| formula | space group | system | functional | result |
|---|---|---|---|---|
| tetragonal Ni9Re7 | I4/mmm | (111) surface plane | r2SCAN meta-GGA | surface energy 2.48 J/m2 |
| TiTe3 | P21/m | - | rev-vdW-DF2 | density 6.64 g/cm³; energy above competing phases 26 meV/atom; states at Fermi level 0.39 per eV per atom |
| rhombohedral MnNiCa3O6 | R-3c | (11-23) surface plane | r2SCAN meta-GGA | surface energy 1.36 J/m2 |
| monoclinic SnCdAg2Te3S | Cm | - | r2SCAN meta-GGA | net moment 0.00 μB/atom |